CdK2N12 in I-4, no. 82; DD-r2SCANH with spin-orbit coupling; calculated electronic band gap: 6.4 eV
HfSiTe4 in Cmc21; hybrid DFT (HSE06); calculated electronic band gap: 0.8 eV
AsNiV in Pnma, no. 62; DFT (r2SCAN); calculated electronic band gap: 0.0 eV
C3CuTe in P-3m1, no. 164; r2SCAN+rVV10; calculated electronic band gap: 0.0 eV
zinc blende AlN; hybrid DFT (HSE06); calculated electronic band gap: 4.5 eV; vs expt.: band gap = 5.34 eV (zincblende)
O5V2 in Fdd2, no. 43; hybrid DFT (HSE06); calculated electronic band gap: 4.3 eV; vs expt.: O5V2 (Pmmn): band gap = 2.17 eV
BO4Ta in Pmma, no. 51; hybrid DFT (HSE06); calculated electronic band gap: 4.6 eV
FOV in Pnma, no. 62; DFT (r2SCAN); calculated electronic band gap: 0.2 eV
Mn7Cu2Bi6Sb2 in P-3m1; r2SCAN+rVV10; calculated electronic band gap: 0.0 eV
F4Na2Zn in Pbam, no. 55; hybrid DFT (HSE06); calculated electronic band gap: 6.9 eV
LuMg2O5Tl in P63/mmc, no. 194; hybrid DFT (HSE06); calculated electronic band gap: 2.2 eV
Cu2HgSe2 in P21/c; DFT (r2SCAN); calculated electronic band gap: 0.3 eV
P5Y in P21/m, no. 11; hybrid DFT (HSE06); calculated electronic band gap: 0.7 eV
FeMoO12S3 in Pc, no. 7; DFT (r2SCAN); calculated electronic band gap: 0.1 eV
ClIN2Ti2 in Pmmn, no. 59; DFT (r2SCAN); calculated electronic band gap: 0.0 eV
CdV2O6 in Pm; r2SCAN+rVV10; calculated electronic band gap: 2.5 eV